Calculated properties

| Compound | Space group | System | experimental value | Method | Remark | Result |
|---|---|---|---|---|---|---|
| (010) monoclinic InAuAs₂ surface | C2/m, monoclinic | 5.5 Å slab | - | GGA-PBEsol | doubtful | density of states within about 0.2 eV of the Fermi level 0.366 states/eV per atom |
| monoclinic BiSeI | P2₁/m, monoclinic | two-dimensional (2D) nanosheet, 1-layer-thick film | BiSeI (Pnma): ionisation energy = 6.3 eV (approximate, BiOI contamination on sample surface) | rVV10 | - | ionization potential 6.19 eV |
| triclinic Hg₆SSe₂Te₃ | P1, triclinic | phosphorus at the tellurium position (site 1 of 3), 1 out of 9 | - | r²SCAN | - | lattice constant a 4.416 Å; lattice constant b 8.874 Å; lattice constant c 10.01 Å; mean distance from the doped site to its 4 nearest neighbours 2.464 Å; change in volume per atom -2.176 % |
| tetragonal YCuBC | P4/nmm, tetragonal | manganese at the copper position, 1 out of 8 | - | r2SCAN+rVV10 | - | density of states within about 0.4 eV of the Fermi level 0.268 states/eV per atom |
| (100) orthorhombic AgSbS surface | Pnma, orthorhombic | 6.2 Å slab | - | GGA-PBEsol | - | calculated smallest direct gap 0.877 eV |
| cubic AuCu₄In | F-43m, cubic | germanium at the indium position, 1 out of 4 | - | r²SCAN | - | substitution energy 1.00 eV |
| trigonal PbZnTe₂ | P3m1, trigonal | two-dimensional (2D) nanosheet, 1-layer-thick film | - | TASK | doubtful | ionization potential 5.77 eV |
| Y2Sc2In2O | I4/mmm | - | - | vdW-DF-C09 | - | density of states within about 0.4 eV of the Fermi level 0.587 states/eV per atom |
| (010) monoclinic Ga₃Al₂NP₄ surface | Cm, monoclinic | 3.7 Å slab | - | LDA | - | electron affinity 3.80 eV |
| tetragonal ScAlGe | P4/nmm, tetragonal | - | - | BEEF-vdW | - | density of states within about 0.2 eV of the Fermi level 0.539 states/eV per atom |
| tetragonal Li₂BaGeO₄ | I-42m, tetragonal | - | - | SevenNet-0 (machine-learned potential) | - | lowest optical phonon at the zone centre (negative if imaginary) 127.9 cm⁻¹ |
| Sc3AgIn2 | P-3m1 | - | - | GGA-PBEsol | - | lowest optical phonon at the zone centre (negative if imaginary) 41.34 cm⁻¹ |
| cubic NbCo₄Ni | F-43m, cubic | neutral missing nickel atom, supercell size: 24 atoms | - | HSE06 | - | density of states within about 0.4 eV of the Fermi level 0.408 states/eV per atom; spin polarisation near the Fermi level -24.94 %; net spin moment of the cell 24.81 μB; largest spin moment on one atom 2.010 μB |
| monoclinic Zr₆C₅ | C2/m, monoclinic | - | - | HSE06 | - | density of states within about 0.4 eV of the Fermi level 0.205 states/eV per atom |
| tetragonal Ca₈PdAu₅ | I-4, tetragonal | neutral calcium self-interstitial, supercell size: 28 atoms | - | r²SCAN | - | density of states within about 0.4 eV of the Fermi level 0.541 states/eV per atom |
| (010) orthorhombic TiV₂C₂ surface | Immm, orthorhombic | 6.0 Å slab | - | LDA | doubtful: it includes the strain energy of another functional's geometry | surface energy 2.71 J/m² |